| formula | functional | surface energy [J/m²] | clearing potential [eV] | distance to a phase boundary [eV] | segregation energy [eV] |
|---|---|---|---|---|---|
| P incorporated in Si(001) at ε = +3.5% under Sb exposure with Δμ(Sb) = −0.44 eV | r²SCAN | 0.718 | -1.15 | 0.64 | -0.608 |